{"formula": "HfO2", "sg": "C2/m, #12", "xc": "PBE", "remark": "doubtful", "hole effective mass m_h* harmonically averaged over directions [m0]": 4.209}